crystal  space group  functional  remark  result
Y3CuZn2Al3  P-62m, no. 189  SCAN  -  ΔH_f -0.58 eV atom⁻¹
KMg4SbBi2  P4/mmm, no. 123  WC  without LO-TO splitting  top zone-centre optical mode 266 cm^-1